DFT results

Calculations on the Lu_Hf–V_O pair in monoclinic HfO₂ (charge 0, spin 1/2, on the O site with 3 Hf at a mean 2.08 Å, about C1 symmetry, nucleus: O with 2 Hf at 2.02 to 2.04 Å and 1 Lu at 2.21 Å, 3.67 Å from the atom with the most spin) with r²SCAN on HSE06 geometries (remark: in a test radical the isotropic part was over 25% off the all-electron value) yield an isotropic ¹⁷O hyperfine coupling a of -9.81 MHz and an axial ¹⁷O hyperfine coupling b (A∥ = a + 2b) of -2.52 MHz.
With DD-PBE0 on HSE06 geometries, we obtain for the N_O–N_O pair in theta-Al₂O₃ (charge -1, spin 1/2, on the O site with 3 Al at a mean 1.79 Å and the O site with 3 Al at a mean 1.79 Å, about C2h symmetry, nucleus: O with 3 Al at 1.75 to 1.90 Å, 2.81 Å from the atom with the most spin, mean of 4 alike) (remark: this charge is never the stable one) an isotropic ¹⁷O hyperfine coupling a of -1.16 MHz, an axial ¹⁷O hyperfine coupling b (A∥ = a + 2b) of -0.96 MHz, a quadrupole coupling eQVzz/h of ¹⁷O of 2.97 MHz and a net spin on the atom (in its Voronoi cell) of 0.004 electrons.
Calculations on Rh on Zr's site in monoclinic ZrO2 in P21/c (charge -2, spin 1/2, about C1 symmetry, nucleus: O with 3 Zr at 2.11 to 2.23 Å and 1 Rh at 2.19 Å, 2.19 Å from the atom with the most spin) with HSE06 hybrid DFT (remark: this charge is never the stable one) yield an isotropic ¹⁷O hyperfine coupling a of -21.0 MHz, an axial ¹⁷O hyperfine coupling b (A∥ = a + 2b) of -2.31 MHz, a quadrupole coupling eQVzz/h of ¹⁷O of -2.38 MHz, a field-gradient asymmetry η of 0.17, a net spin on the atom (in its Voronoi cell) of 0.015 electrons and a net s spin on the atom (in its PAW sphere) of 0.002 electrons.
With DD-PBE0 on HSE06 geometries, we obtain for Co_Hf in HfZrO₄ in Pc (polar orthorhombic phase, Hf and Zr in alternate (001) planes, charge +1, spin 1, about C1 symmetry, nucleus: O with 1 Co at 1.94 Å, 1 Hf at 2.07 Å and 1 Zr at 2.20 Å, 1.94 Å from the atom with the most spin) (remark: a lower, rearranged state exists; the ground state is unsure) an isotropic ¹⁷O hyperfine coupling a of -7.99 MHz, an axial ¹⁷O hyperfine coupling b (A∥ = a + 2b) of -8.00 MHz, a quadrupole coupling eQVzz/h of ¹⁷O of -6.41 MHz and a net spin on the atom (in its Voronoi cell) of 0.040 electrons.
With r²SCAN on HSE06 geometries, we obtain for the B_Si–Hᵢ pair in hafnon (HfSiO₄) (charge -1, spin 1/2, about C1 symmetry, nucleus: O with 1 Si at 1.65 Å and 2 Hf at 2.08 to 2.26 Å, 2.79 Å from the atom with the most spin) (remark: this charge is never the stable one; in a test radical the isotropic part was over 25% off the all-electron value) an isotropic ¹⁷O hyperfine coupling a of -47.3 MHz and an axial ¹⁷O hyperfine coupling b (A∥ = a + 2b) of -7.27 MHz.
With PBEsol on HSE06 geometries, we obtain for the Fe_Ga–S_O pair in β-Ga₂O₃ (charge 0, spin 5/2, on the O site with 3 Ga at a mean 1.91 Å and the Ga site with 6 O at a mean 2.00 Å, about C1 symmetry, nucleus: O with 3 Ga at 1.86 to 2.10 Å and 1 Fe at 2.01 Å, 2.01 Å from the atom with the most spin) an isotropic ¹⁷O hyperfine coupling a of -8.65 MHz, an axial ¹⁷O hyperfine coupling b (A∥ = a + 2b) of -2.46 MHz, a quadrupole coupling eQVzz/h of ¹⁷O of -2.63 MHz and a net spin on the atom (in its Voronoi cell) of 0.113 electrons.